Simulation summary

ferroelectric lithium niobate by r²SCAN+rVV10 => crystallographic density Dx 4.70 g/cm³, decomposition energy (negative if stable) -27 meV/atom, atomization energy per atom 6.22 eV atom⁻¹ [measured: density = 4.64 g/cm³ (298 K)]
Sc3SeS2 (Immm, #71) by r²SCAN+rVV10, harmonic => lowest zone-center optical phonon frequency from r2SCAN (imaginary modes shown as negative) 68 1/cm, highest zone-centre mode frequency from r²SCAN, neglecting LO–TO splitting 333 1/cm, lowest cell-doubling phonon frequency (r2SCAN, negative if imaginary) -49 1/cm, frequency of the leading phonon instability in r²SCAN (negative, 0 if no mode is unstable) -49 1/cm, ω_max (r2SCAN) 334 1/cm
Fe2Co5 (C2/m), dilute Li solute by r²SCAN => dissolution energy of lithium 0.41 eV, solution energy of Li at the solubility limit 0.41 eV, change in crystal volume on incorporating a single lithium impurity -1.2 Å³
Bi4InSe5S2 (C2/m, #12) by r²SCAN+rVV10 => bulk modulus B 40 GPa